Mg₂Hg₃Zn₂S₇ in R3m, #160 was studied in BLYP (remark: doubtful: it includes the strain energy of another functional's geometry), where its E_f equals -0.81 eV/atom.

Within SevenNet-l3i5 (machine-learned potential), Nb₄VRh₅ in P4/mmm, #123 is found to have an E_f of -0.39 eV/atom.

Na₂GaI₃ in C2/m, #12 (C2/m order) was studied in DFT-LDA (remark: doubtful: it includes the strain energy of another functional's geometry), where its E_f equals -1.18 eV/atom.

C₇H₅BrSe₂ in P2₁, #4 was studied in r2SCAN+D3(BJ), where its E_f equals 0.13 eV/atom.

Within SCAN+rVV10, Co₃Cu in P6₃/mmc, #194 is found to have an E_f of 0.04 eV/atom.

Within PET-OMat-S (machine-learned potential), Sr₄PdAg₃ in R-3m, #166 is found to have an E_f of -0.36 eV/atom.

Cs2Li2NiPdSe4 in Pmm2 was studied in r2SCAN+rVV10, where its E_f equals -0.83 eV/atom.

Within DFT (PBEsol), Co₂BiSbO₆ in R-3, #148 is found to have an E_f of -1.10 eV/atom.

In the lab, CdSe (hexagonal, P63mc) shows a formation enthalpy of -136 kJ/mol. Within DFT (PBEsol), CdSe in P6₃/mmc, #194 (started as C2/m) (remark: doubtful: it includes the strain energy of another functional's geometry) is found to have an E_f of -0.48 eV/atom.

Within MACE-MPA-0 (machine-learned potential), V₈CrMn in C2/m, #12 is found to have an E_f of -0.07 eV/atom.

Within DFT (PBEsol), Mn₄CdGaC₂ in P-6m2, #187 is found to have an E_f of -0.13 eV/atom.

Within RPA@PBEsol, Fe₃Ni₂ in P-3m1, #164 (remark: doubtful: it includes the strain energy of another functional's geometry) is found to have an E_f of 0.22 eV/atom.

Cr₆InP in Pm-3, #200 was studied in DFT (PBEsol), where its E_f equals 0.00 eV/atom.

BaAl₂Sn₂O₈ in P-3, #147 was studied in r2SCAN meta-GGA, where its E_f equals -2.53 eV/atom.

Within OFR2, LaPd₆Pb in P4/mmm, #123 is found to have an E_f of -0.53 eV/atom.

Within DFT-LDA, TiPtS₃Te in P3m1, #156 (remark: doubtful: it includes the strain energy of another functional's geometry) is found to have an E_f of -0.85 eV/atom.

Within vdW-DF-C09, AuGaGeSe₄ in I-4, #82 is found to have an E_f of -0.26 eV/atom.

Within DFT-LDA, SnPt₂S₂Se₄ in P3m1, #156 (remark: doubtful: it includes the strain energy of another functional's geometry) is found to have an E_f of -0.41 eV/atom.

Within HSE06 hybrid DFT, Ba4Pt in Pm-3m is found to have an E_f of -0.42 eV/atom.

MoCo₃Pt₄ in I4/mmm, #139 was studied in WC (remark: doubtful: it includes the strain energy of another functional's geometry), where its E_f equals -0.11 eV/atom.

YMn₂SnSi in I4mm, #107 was studied in rMS-RPBEl (remark: not the ground state; doubtful: it includes the strain energy of another functional's geometry), where its E_f equals -0.40 eV/atom.

Ti₈Ru₃Ag in P4/mmm, #123 was studied in HSE06 hybrid DFT, where its E_f equals -0.49 eV/atom.

Cu₂Cr₃SbS₈ in R-3m, #166 was studied in HSE06 hybrid DFT, where its E_f equals -0.76 eV/atom.

In₇AlP₈ in Pmm2, #25 was studied in DFT (PBEsol), where its E_f equals 0.06 eV/atom.